Simulation summary

P4mm PbTiO3(001) slab between two RuO2-terminated SrRuO3(001) electrodes held at the same potential, thickness 21 cation planes, terminated by PbO, SrRuO3 in the cubic perovskite structure strained to match the ferroelectric, abrupt junctions, single-domain state by LDA on r2SCAN+rVV10 geometries (remark: the same calculation in r2SCAN+rVV10 missed its lab check; carriers spilled into the film in r2SCAN+rVV10, so barriers and fields reflect a pinned band edge, not the interface; includes any change in the interface's bonding) => change in the electron barrier on polarization switching (pointing away from the electrode minus toward it) 1.19 eV
gaseous TiCl3(NH2), name: amidotrichlorotitanium by B2GP-PLYP-D3(BJ)//ωB97X-D3(BJ) (remark: not checked against measurements) => vertical ionization energy 10.44 eV, adiabatic ionization energy 9.76 eV, vertical electron affinity 1.52 eV, adiabatic electron affinity 2.06 eV, anion vertical detachment energy 2.46 eV